Calculated properties

1. Zn2Al7(10-10) surface [P-31m, #162], film 16.9 angstroms in thickness: LDA work function Φ 4.2 eV
2. super-Cmcm InSb: LDA DOS near E_F (about ±0.4 eV) 0.377 states/eV per atom
3. Y8Bi2TeS5 [Immm, #71]: r²SCAN avg. distance from S to its 6 NNs 2.889 Å
4. Sr2Cu(100) surface [I4/mmm, #139], film 9.5 angstroms in thickness: HISS (remark: doubtful: it includes the strain energy of another functional's geometry) surface energy 0.6 J m-2
5. BeTlCl3(110) surface [C2/m, #12], film 20.4 angstroms in thickness: HSE ionisation energy 7.7 eV
6. La3Cu2Zn [P4/mmm], (110) surface, 5.1 Å film: GGA-PBEsol work function Φ 2.7 eV
7. Mg2La3Ga9 [C2/m], neutral Mg interstitial, 28-atom cell, from the pure elements: SevenNet-0 (machine-learned potential) energy of formation 0.6 eV
8. IrNiCuAl [F-43m, #216]: r²SCAN atomic volume 12 Å³/atom
9. TaPt3Se8 [P-3m1, #164]: r2SCAN+D3(BJ) DOS near E_F (about ±0.4 eV) 0.220 states/eV per atom
10. ZrMnGe(010) surface [Pnma, #62], film 7.4 angstroms in thickness: r²SCAN DOS near E_F (about ±0.2 eV) 0.665 states/eV per atom, spin polarization near the Fermi level -10.74 %, maximum atom-resolved spin moment 3.769 Bohr magnetons
11. SrTiSn3 [P63/mmc, #194]: r²SCAN DOS near E_F (about ±0.2 eV) 0.558 states/eV per atom
12. Rb2TiF5 [Immm], (010) surface, 6.3 Å film: LDA work function Φ 2.2 eV
13. H4MnPO5F [P-1, #2], V_H× (site 2 of 4), 24-site supercell: HSE06+SOC theoretical energy separation between the highest filled and lowest empty states 2.415 eV, total spin magnetic moment of the cell 8.998 Bohr magnetons, maximum atom-resolved spin moment 4.624 Bohr magnetons, largest absolute orbital contribution to an atom's magnetic moment 0.001 Bohr magnetons
14. TlCrO2Cl2 [Pmm2, #25]: LDA maximum atom-resolved spin moment 2.948 Bohr magnetons
15. KBaSb [P63/mmc, #194]: AM05 hole eff. mass (directional harmonic avg.) 0.147 mₑ, G_Hill 13.96 GPa, Hill-averaged Young's modulus 35.29 GPa, elastic tensor component C11 44.18 GPa, elastic tensor component C12 24.92 GPa
16. LaPtPdAl2(100) surface [P4/nmm, #129], film 6.5 angstroms in thickness: r²SCAN DOS near E_F (about ±0.2 eV) 0.572 states/eV per atom
17. CdZn4SeTe4(100) surface [Imm2, #44], film 8.6 angstroms in thickness: HSE theoretical band-gap energy 2.6 eV
18. Sc3HfCu2(110) surface [P4mm, #99], film 4.5 angstroms in thickness: r²SCAN (remark: doubtful) surface energy 1.3 J m-2
19. Cs2MnSe2 [Ibam]: GGA-PBEsol (remark: not the ground state) maximum atom-resolved spin moment 4.231 Bohr magnetons
20. Pt3In [P63/mmc], neutral Pt-on-In antisite, 24-atom cell: r²SCAN DOS near E_F (about ±0.4 eV) 0.883 states/eV per atom
21. CdHg4SSe4 [Imm2, #44]: r²SCAN ΔE_f -0.3 eV per atom
22. Ta6CoSn2 [P31m, #157], Ta_Sn×, 27-site supercell: HSEsol DOS near E_F (about ±0.4 eV) 0.491 states/eV per atom
23. NaCd2InS4 [I-42m]: PET-OMAD-S (machine-learned potential) elastic tensor component C44 19.58 GPa, Poisson's ratio (Voigt–Reuss–Hill average) 0.374, v_L (polycrystal) 4.042 km/s, isotropic aggregate V_S 1.813 km/s, Debye temperature from elastic constants 206.7 K
24. Mg3VO4 [Pm-3m], Cr substituting for V, 1 in 4: r²SCAN total spin magnetic moment of the cell 0.998 Bohr magnetons, maximum atom-resolved spin moment 3.626 Bohr magnetons